According to DFT-r2SCAN, Cr23C6-type Fe23B6 (Fm-3m) has an E_form of -0.12 eV per atom.
At the r2SCANh level, BaV4O9 (P4/n) shows an E_form of -2.86 eV per atom.
At the DFT-r2SCAN level, Rb2BaNb2O7 (Fmm2) shows an E_form of -2.86 eV per atom.
According to DFT-r2SCAN, Zr5CdIn3 (P63/mcm) has an E_form of -0.34 eV per atom.
According to DFT (LDA), Nb3Se4 (P6_3/m) has an E_form of -0.95 eV per atom.
According to DFT-r2SCAN, TlSc4Se3 (P6_3/mmc) has an E_form of -1.44 eV per atom.
At the r2SCAN+U level, Li5Ni2(PO4)3 (P2_1/m) shows an E_form of -2.28 eV per atom.
At the DFT-r2SCAN level, CsCr2Te4 (P2/m) shows an E_form of -0.66 eV per atom.
At the r2SCAN+U level, Gd3CuO6 (Ia-3) shows an E_form of -2.84 eV per atom.
At the optB86b-vdW level, SrIn2 (P6_3/mmc) shows an E_form of -0.51 eV per atom.
At the DFT-r2SCAN level, La3Pt8Ga3 (C2/m) shows an E_form of -1.07 eV per atom.
At the DFT-r2SCAN level, Ca2Cu3SbO6 (R-3c) shows an E_form of -1.82 eV per atom.